First-principles data

Task: estimate the DD-PBE0 on HSE06 geometries result for a S–Zr defect pair (S_N–Zr_Al) in wurtzite AlN (P63mc, no. 186) (charge 0, spin 1, about C3v symmetry, nucleus: Al with 4 N at 1.83 to 1.91 Å, 3.2 Å from the atom with the most spin, mean of 6 alike) (remark: the sign means little, as η is near 1).
Answer: aluminum-27 nuclear quadrupole coupling eQV_zz/h -3.84 MHz

Q: What does PBEsol on HSE06 geometries give for an interstitial Ru atom (Ru_i) in α-Al2O3 (R-3c, no. 167) (charge +1, spin 1/2, about Ci symmetry, nucleus: Al with 6 O at 1.84 to 2.05 Å, 2.84 Å from the atom with the most spin, mean of 2 alike)?
A: The aluminum-27 nuclear quadrupole coupling eQV_zz/h is -1.88 MHz and the site spin magnetisation (Voronoi-cell integration) is -0.001 electrons.